Simulation summary

compound	space group	case	theory	remark	result
BaIn2La2S7	Pbam	valence-band holes	r2SCAN + spin-orbit coupling	-	(PF/τ)_max (300 K, abs(S) ≥ 100 μV/K) 14 ×10¹⁰ W/(m K² s)
MnCl2·2H2O	C2/m	-	r2SCAN + spin-orbit coupling	-	Mn orbital magnetic moment (spin quantization axis along b) 0.004 Bohr magnetons; Mn orbital moment for magnetization along [1 0 0.14] 0.003 Bohr magnetons
Cu2MnSnTe3S	Cm	-	r2SCAN+rVV10	-	1D u_rms(Cu) at 0 K 0.054 Å; 1D u_rms(Mn) at 0 K 0.052 Å; 1D u_rms(Sn) at 0 K 0.040 Å; 1D u_rms(Te) at 0 K 0.041 Å; 1D u_rms(S) at 0 K 0.053 Å
AgIrPt	P4/nmm	-	r²SCAN	-	V_zz(Ir) -4.54 ×10²¹ V/m²; EFG asymmetry (Ir) 0.00; modulus of the iridium nuclear quadrupole coupling e²Qq/h 89.5 MHz; highest Ir NQR frequency 44.8 MHz; V_zz(Pt) 3.67 ×10²¹ V/m²; EFG asymmetry (Pt) 0.00
AlAsSZn	R3m	Mn_Zn, under the most favorable growth conditions for the defect	r2SCAN with HSE06 band edges	-	midgap formation energy 0.14 eV
Be2CuGaTe4	I-42m	V_Ga×, in the gallium-rich limit	r2SCAN+rVV10	ends as Be on Ga's site beside a vacancy of Be	E_form 2.0 eV
HgCrF6	P-1	-	HSE	-	calculated minimum direct energy gap 3.00 eV; calculated band gap including spin-orbit coupling 2.89 eV
GeHfIr	P-62m	-	r²SCAN	-	V_zz(Hf) -4.89 ×10²¹ V/m²; EFG asymmetry (Hf) 0.08; modulus of the hafnium nuclear quadrupole coupling e²Qq/h 399 MHz; highest Hf NQR frequency 85.4 MHz; V_zz(Ir) -8.37 ×10²¹ V/m²; EFG asymmetry (Ir) 0.02
FePd9Te2	P4/mmm	-	r2SCAN + spin-orbit coupling	-	MCA constant -0.20 MJ/m³; magnetic anisotropy energy (MAE) -0.24 meV per magnetic atom
Pt2RhY2Zn3Zr	Amm2	-	r²SCAN	-	V_zz(Pt) 20.6 ×10²¹ V/m²; EFG asymmetry (Pt) 0.95
amorphous La2O3	-	Cu on La's site, mean over sites	HSE	this method missed its lab check; a learned potential made the glass	vertical transition level (-2 → -1) relative to the valence band maximum 0.44 eV; vertical trap depth below the conduction band edge for q = -2 → -1 4.33 eV
Li2O13Ti6	C2/m	Al_Ti, Wyck. 4i, x/a = 0.23, y/b = 0, z/c = 0.77	r2SCAN with HSE06 band edges	further charges may be stable	transition level (2+/-) above E_v 1.26 eV; transition level (2+/-) below E_c 3.37 eV
K2Te6UY2	C2/m	-	r2SCAN+rVV10	-	band center ε_5s − E_VBM of occupied Te states -10.32 eV; band center ε_5p − E_VBM of occupied Te states -1.90 eV
Ba4LuO12Re2	R-3m	-	r²SCAN	-	T_Curie 120 K
GaGeNSr2	P2_1/m	O_N, under the most favorable growth conditions for the defect	r2SCAN with HSE06 band edges	further charges may be stable	midgap formation energy 0.75 eV
Sr2NdTaO6	P21/c	Nd vacancy	r2SCAN with HSE06 band edges	-	ZPL energy for electron capture by the -2 charge state 3.87 eV; lattice relaxation energy for electron capture by the -2 charge state 1.36 eV; mean phonon energy ħω for electron capture at q = -2 47 meV; Huang–Rhys factor S (lower bound, electron capture, q = -2) 29.2; classical electron capture barrier ΔE_b (initial charge -2) 1.15 eV; E_em (radiative e⁻ capture, initial charge -2) 2.51 eV
monolayer Bi2Se3 supported on Td-WTe2	-	-	r2SCAN+rVV10 with HSE06 band edges	this method failed a lab check: a barrier's change between two contacts, against spectra	Schottky barrier to the conduction band -0.58 eV; Schottky barrier to the valence band 1.351 eV
Mg4PtAg	C2/m	-	r²SCAN	-	V_zz(Pt) -5.28 ×10²¹ V/m²; EFG asymmetry (Pt) 0.54
N2O6Pd	P2_1/c	Gd_Pd, μ_i fixed by the host's decomposition phases	r2SCAN+rVV10 with HSE06 band edges	-	midgap formation energy 2.53 eV
laurionite-type HIOPb	-	valence-band holes	r2SCAN + spin-orbit coupling	-	thermopower at 300 K for a doping level of 1e+18 cm⁻³ 609 uV/K; thermopower at 300 K for a doping level of 1e+19 cm⁻³ 412 uV/K; thermopower at 300 K for a doping level of 1e+20 cm⁻³ 224 uV/K; thermopower at 300 K for a doping level of 1e+21 cm⁻³ 91 uV/K
Fe2PrSi2	I4/mmm	-	r²SCAN	-	stiffness constant D in the magnon dispersion E = Dq² 436 meV Å²; micromagnetic exchange stiffness 11 pJ/m
Ag2MgSSe3Si	Cm	-	r²SCAN	-	1D u_rms(Ag) at 298 K 0.196 Å; 1D u_rms(Mg) at 298 K 0.139 Å; 1D u_rms(Si) at 298 K 0.106 Å; 1D u_rms(Se) at 298 K 0.132 Å; 1D u_rms(S) at 298 K 0.127 Å
BrOPa	P2/m	-	r2SCAN+rVV10 shifted to the HSE06 gap	-	RI (long-wavelength limit) 3.49; ε_inf 12.2; real part of the complex refractive index at 589 nm 2.76; static electronic birefringence 0.640; birefringence at 589 nm 2.319; direct-transition absorption onset at α = 1 × 10⁴ cm⁻¹ 1.06 eV
Al5Sb3Te3	Pmm2	-	r2SCAN+rVV10	-	RMS atomic displacement (Te, a axis, 298 K) 0.128 Å; √⟨u_b²⟩ of Te at 298 K 0.109 Å; rms thermal displacement of Te atoms parallel to c at 298 K 0.113 Å